Formula  Method  Remark  Activation barrier from the adsorbed reactant [eV]
Al(CH3)3I(a) → Al(CH3)2I(a) + CH3(a) on the molybdenum (110) surface  optB88-vdW//rev-vdW-DF2  the same calculation in rev-vdW-DF2 missed its lab check; an adsorbate has partly split; a pose with a barely broken bond is lower; a reactant or product has no intact minimum; further bonds break past the saddle  0.43
the reaction cyclo[C(C)CCCCHCH]* → CC(C)CHCHCC* on Ru(10-15)  optB88-vdW//rev-vdW-DF2  the same calculation in rev-vdW-DF2 missed its lab check  0.79